nitrogen-containing SiO2 on the ±(0001) surfaces of 4H-SiC, Si atom (bonded to 3 O at 1.62 to 1.64 Å and 1 C at 1.96 Å; 1.0 Å from the defect's centre; 1.4 Å into the amorphous SiO2 from the interface at the C face (000-1) of 4H-SiC) at an O vacancy (charge 0; 0.6 Å into the amorphous SiO2 from the interface at the C face (000-1) of 4H-SiC) in a stack
functional: r²SCAN ΔSCF on HSE06 geometries
remark: atoms' shifts narrowly missed their lab check; one small model of the interface; a lower structure may be missing; the frozen core made Si's shifts 12% too large in test molecules
Si 2p CLS vs. the same atom with the defect absent: -0.06 eV